With PBEsol, we obtain for Sc$_2$TeSe [R$\bar{3}$m] (remark: without LO-TO splitting) a highest optical phonon frequency at Γ of 257 1/cm.